DFT results

With vdW-DF3-opt1, we obtain for Pb3SnSeSTe2 (space group Pm) (Pm configuration, 20% heteroatomic pairs) (remark: doubtful: it includes the strain energy of another functional's geometry) an energy relative to the Pm ordering with 40% unlike pairs of -2.751 meV atom⁻¹.